DFT results

Crystal, System, Theory, Remark, Change in initial-state Zn 2p binding energy caused by the defect at one atom 1.5 Å from its centre [eV], Change in initial-state Hf 4f binding energy caused by the defect at one atom 2.0 Å from its centre [eV], Change in initial-state O 1s binding energy caused by the defect at one atom 2.1 Å from its centre [eV], Change in initial-state Hf 4f binding energy caused by the defect at one atom 2.3 Å from its centre [eV], Change in initial-state Zn 2p binding energy caused by the defect at one atom 2.6 Å from its centre [eV], Change in initial-state O 1s binding energy caused by the defect at one atom 2.6 Å from its centre [eV]
amorphous HfO2 on amorphous In3GaZn2O8, "O vacancy (charge 0; 0.1 Å into the amorphous HfO2 from the interface; nearest its centre are Zn at 1.5 Å, Hf at 2.0 Å and O at 2.1 Å) in a stack", PBEsol on HSE06 geometries, atoms' shifts narrowly missed their lab check; one small model of the interface, 0.45, 0.29, 0.34, 0.14, 0.22, 0.24